- BaLaLuO2 in P4/mmm, 1 + 1 superlattice: HSE06 (remark: doubtful: it includes the strain energy of another functional's geometry) enthalpy of formation -2.37 eV atom⁻¹
- TaRhCuPt3 in R3m: HSE06 enthalpy of formation -0.31 eV atom⁻¹